Computed values

non-crystalline HfO2 with an areal fluorine density of 6.7 atoms nm⁻², MoCl5 adsorbed, 1.19 nm² cell, gas at 10 Pa
functional: transition-state theory on rev-vdW-DF2//r²SCAN+rVV10
remark: not checked against measurements; one patch of a glass that a learned potential made; the slab has a lower form
log10 of the equilibrium fractional coverage by the intact molecule, ignoring reactions (250 °C): -1.8

amorphous Si3N4, surface groups: 4.3 NH2/nm² + 4.3 NH/nm², reaction N-H* + Cu(dmap)2 → N-Cu(dmap)* + Hdmap (Cu(dmap)2 = bis(1-dimethylamino-2-propoxo)copper), 2.33 nm² cell, gas at 10 Pa
functional: transition-state theory on optB88-vdW//r²SCAN+rVV10
remark: r2SCAN+rVV10 missed its lab check on sticking probabilities; its edge-sharing tetrahedra may be unusually reactive; one patch of a glass that a learned potential made; the slab has a lower form
log10 of the net rate per site in s⁻¹, ignoring competing reactions (150 °C): 0.4
log10 of the net rate per site in s⁻¹, ignoring competing reactions (250 °C): 2.6
log10 of the net rate per site in s⁻¹, ignoring competing reactions (350 °C): 2.6
log10 of the net rate per site in s⁻¹, ignoring competing reactions (450 °C): 2.1

bare Ru(0001), bis(ethylcyclopentadienyl)ruthenium adsorbed on a full inhibitor layer of (tert-butyl)(dimethylamino)dimethylsilane (bound by SiMe2(tBu)(NMe2) → SiC8H20N* + ½ H2; 1.9 per nm²), 1.57 nm² cell, gas at 10 Pa
functional: transition-state theory on rev-vdW-DF2//r²SCAN+rVV10
remark: not checked against measurements; with estimated vibrations
log10 of the equilibrium fractional coverage by the intact molecule, ignoring reactions (250 °C): -8.0

amorphous SiO2 surface with an OH density of 4.1 nm⁻², dicobalt hexacarbonyl tert-butylacetylene adsorbed on a full inhibitor layer of (dimethylamino)trimethylsilane (bound by SiMe3(NMe2) + H* → SiC3H9* + C2H7N; 2.8 per nm²), 1.45 nm² cell
functional: optB88-vdW//r²SCAN+rVV10
remark: not checked against measurements; one patch of a glass that a learned potential made; the slab has a lower form
molecular adsorption energy (negative if bound): -0.91 eV

clean (100) surface of TiN, WOCl4 adsorbed on a full inhibitor layer of butanethiol (bound by BuSH → C4H9S* + ½ H2; 5.6 per nm²), less one molecule per cell,, 1.78 nm² cell, gas at 10 Pa
functional: transition-state theory on rev-vdW-DF2//r²SCAN+rVV10
remark: not checked against measurements; it binds more strongly between the inhibitors; rates may be too high at low temperature; the adsorbed precursor is ionized, so this holds only at about one per cell; the reference layer relaxed to a lower form; with estimated vibrations
log10 of the equilibrium fractional coverage by the intact molecule, ignoring reactions (400 °C): -7.7

clean Cu(111), reaction [C6H6N]* + TiBr4 → Br* + [C6H6N]TiBr3 at a full inhibitor layer of aniline (bound by aniline → C6H6N* + ½ H2; 5.4 per nm²), less one molecule per cell,, 1.48 nm² cell, gas at 10 Pa
functional: transition-state theory on r²SCAN+rVV10
remark: not checked against measurements; a lower path may exist; from a constrained structure, not a true saddle; the top may be a constrained point on the way into the layer; with estimated vibrations
Arrhenius activation energy of the reaction from the adsorbed state (400 °C): 1.29 eV
log10 of the prefactor of the reaction from the adsorbed state in s⁻¹ (400 °C): 12.7
log10 of the rate constant of the reaction from the adsorbed state in s⁻¹ (400 °C): 3.1
log10 of the reaction probability per collision (400 °C): -11.6

clean W(110), reaction [C6H5N]H* + LaCp3 → [C6H5N]La(C5H5)2* + CpH (LaCp3 = tris(cyclopentadienyl)lanthanum) at a full inhibitor layer of aniline (bound by aniline → C6H6N* + ½ H2; 2.7 per nm²), 1.48 nm² cell
functional: rev-vdW-DF2//r²SCAN+rVV10
remark: not checked against measurements
transition-state energy (relative to the separated reactants): 0.56 eV
activation barrier (from the adsorbed state): 1.55 eV
reaction energy (from the separated reactants to the adsorbed products): 0.00 eV
reaction energy (from the separated reactants to the separated products): 0.60 eV

amorphous Ta2O5 with 4.7 OH per nm², carrying the product of Ru(PhEt)(Et-chd) → RuC8H12* + C8H10* (and then C8H10 leaves to the gas), reaction Ru(Et-chd)* + H2 → RuH(Et-chd·H)*, 1.27 nm² cell
functional: rev-vdW-DF2//r²SCAN+rVV10
remark: not checked against measurements; a barrierless path may exist; a lower path may exist; one patch of a glass that a learned potential made; the precursor's own reaction is doubtful; the slab has a lower form
transition-state energy (relative to the separated reactants): 0.60 eV
largest barrier from a minimum on the path itself: 0.93 eV

clean Rh(111), full inhibitor layer of aniline (bound by aniline → C6H6N* + ½ H2), 0.99 nm² cell, 3.0 molecules per nm²
functional: r²SCAN+rVV10
diameter of the widest opening once the most weakly held molecule is removed: 4.1 Å
fraction of the surface covered by the molecules' van der Waals spheres: 0.91
diameter of the widest opening: 2.0 Å
mean height of the molecules' top atoms above the surface: 3.9 Å

amorphous MoO3 with 4.1 OH per nm² (a model of molybdenum's native oxide), reaction O-[C4H12NSi]* + MoCl5 → O-MoCl4* + [C4H12NSi]Cl at a full inhibitor layer of bis(dimethylamino)dimethylsilane (bound by SiMe2(NMe2)2 + H* → SiC4H12N* + C2H7N; 2.0 per nm²), less one molecule per cell,, 1.46 nm² cell
functional: optB88-vdW//r²SCAN+rVV10
remark: not checked against measurements; an unconfirmed saddle; one patch of a glass that a learned potential made
transition-state energy (relative to the separated reactants): 0.14 eV
activation barrier (from the adsorbed state): 1.66 eV

Si0.5Ge0.5(100), with OH on each dimer's Si and H on its Ge, on alternate sides of the row, reaction Ge-H* + MoO2Cl2 → Ge-MoO2Cl* + HCl, 1.22 nm² cell, gas at 10 Pa
functional: transition-state theory on r²SCAN+rVV10
remark: this method missed its lab check on sticking probabilities; a lower path may exist; a lower, reacted state exists; one random arrangement of the alloy; other bonds change too; with estimated vibrations
log10 of the net rate per site in s⁻¹, ignoring competing reactions (150 °C): -3.1
log10 of the net rate per site in s⁻¹, ignoring competing reactions (250 °C): -2.7
log10 of the net rate per site in s⁻¹, ignoring competing reactions (350 °C): -2.4
log10 of the net rate per site in s⁻¹, ignoring competing reactions (450 °C): -2.2

amorphous RuO2 film on Ru(0001) bearing 3.8 OH/nm² (model of the native oxide on Ru), reaction MoCl5 → MoCl4* + Cl* at a full inhibitor layer of acetylacetone (enol) (bound by Hacac + OH* → C5H7O2* + H2O; 2.5 per nm²), less one molecule per cell,, 1.57 nm² cell, gas at 10 Pa
functional: transition-state theory on optB88-vdW//r²SCAN+rVV10
remark: not checked against measurements; a structure isn't fully relaxed; its electronic state is in doubt; one patch of a glass that a learned potential made; with estimated vibrations
log10 of the reverse rate constant in s⁻¹ (400 °C): 5.5

hydroxylated monoclinic ZrO2(-111) with 4.5 bridging OH nm⁻², reaction O-H* + MoCl5 → O-MoCl4* + HCl at a full inhibitor layer of butanal (bound by butanal + H* → C4H9O*; 3.0 per nm²), less one molecule per cell,, 1.33 nm² cell, gas at 10 Pa
functional: transition-state theory on r²SCAN+rVV10
remark: not checked against measurements; with estimated vibrations
log10 of the prefactor of the reaction from the adsorbed state in s⁻¹ (400 °C): 13.6
log10 of the rate constant of the reaction from the adsorbed state in s⁻¹ (400 °C): 8.8

clean c-TaN(100), distorted, reaction Ta(NMe2)5 → Ta(NMe2)4* + NMe2* (Ta(NMe2)5 = pentakis(dimethylamido)tantalum) at a full inhibitor layer of bis(dimethylamino)dimethylsilane (bound by SiMe2(NMe2)2 → SiC4H12N* + C2H6N*; 1.3 per nm²), 1.54 nm² cell
functional: optB88-vdW//r²SCAN+rVV10
remark: not checked against measurements; from a constrained structure, not a true saddle; its electronic state is in doubt; the ideal slab's distortion is peculiar to this cell
transition-state energy (relative to the separated reactants): 0.48 eV
activation barrier (from the adsorbed state): 1.57 eV
shift of the transition-state energy by the inhibitor (inhibited less uninhibited surface, each at its best site): 2.82 eV

bare Co(0001), reaction Ru(tmm)(CO)3 → Ru(tmm)(CO)2* + CO* (Ru(tmm)(CO)3 = tricarbonyl(trimethylenemethane)ruthenium) at a full inhibitor layer of butanal (bound by butanal → C4H7O* + ½ H2; 6.1 per nm²), less one molecule per cell,, 1.47 nm² cell
functional: optB88-vdW//r²SCAN+rVV10
remark: not checked against measurements; from a constrained structure, not a true saddle; the inhibitors move aside, over an unknown barrier; the reference layer relaxed to a lower form; the top may be a constrained point on the way into the layer
transition-state energy (relative to the separated reactants): 2.14 eV
shift of the transition-state energy by the inhibitor (inhibited less uninhibited surface, each at its best site): 4.36 eV